Computed values

We ran r2SCAN on TlPbBiF$_6$ (P$\bar{3}$) and found that its density is 8.52 g/cm³, its energy above competing phases is 19 meV/atom and its cohesive energy is 3.82 eV/atom.

We ran r2SCAN on Rb2LiFe2S4 (C2/m) and found that its largest atomic moment is 3.40 μB, its magnetisation is 0.00 T and its lead of parallel spins over the best other order is -170 meV per magnetic atom.